IrCu7 (space group P4/mmm, tetragonal), neutral iridium-site vacancy (V_Ir), 32-atom supercell, Cu-rich conditions | PET-OMat-S (machine-learned potential) | formation energy 1.1 eV
RaIn2P2 (space group P63/mmc, hexagonal), neutral interstitial phosphorus (P_i), 30-atom simulation cell, with respect to the elemental phases | HSE06 (remark: doubtful: it includes the strain energy of another functional's geometry) | formation energy 3.5 eV
MgCd6ZnSe8 (space group I-4m2, tetragonal), neutral oxygen at an interstitial site (O_i), 32-atom simulation cell, with respect to the elemental phases | MACE-MPA-0 (machine-learned potential) | formation energy -0.4 eV
SrCaGa4O8 (space group Imm2), neutral Sr interstitial, 28-atom cell, from the pure elements | r2SCAN+rVV10 (remark: doubtful: it includes the strain energy of another functional's geometry) | formation energy -0.9 eV